DFT results

When Zr4S7Se in Pm is calculated with HSEsol, the theoretical minimum direct band gap is 1.368 eV.